Simulation summary

- TaNbAs₄ [#10]: r2SCAN average distance between Ta and its 11 nearest neighbours 2.862 Å